Task: estimate the OFR2 result for HgGeSe [P3m1, trigonal].
Answer: N(E) within ~0.2 eV of EF 0.223 states/eV per atom and ⟨vF⟩ 7.315 10⁵ m/s

Q: What does M11 give for kesterite-type CZTSe?
A: The calculated maximum gap around the Fermi energy is 5.172 eV and the calculated highest occupied to lowest unoccupied eigenvalue gap is 5.172 eV.
Experimentally, it has a band gap of 1.05 eV (kesterite, 300 K, direct).

Task: estimate the HSE06 result for the (100) surface plane of alpha-vanadium(V) oxide [Pmmn, orthorhombic] (3.5-Å-thick slab).
Answer: CBM depth below vacuum 4.6 eV
As measured, V2O5 (Pmmn) has an electron affinity of 6.46 eV.

Q: What does MGGAC give for Ru_Ag (site 2 of 2) in Ag2ZnSiO4 [Pc, monoclinic] (dopant: Ru, 12.5%)?
A: The net spin magnetization integrated over the cell is 3.004 Bohr magnetons and the max. atomic spin moment ms is 2.678 Bohr magnetons.